Simulation summary

compound & symmetry & case & theory & remark & result \\
\hline
TiZrN$_{2}$ (titanium zirconium nitride) & P4/mmm & (110) surface, 6.6 Å film & DFT-PBEsol & - & vacuum work function 2.49 eV \\
TiTaCoAl3 & Amm2 & - & MACE-MPA-0 (machine-learned potential) & without LO-TO splitting & highest Γ-point phonon frequency 352 cm-1 \\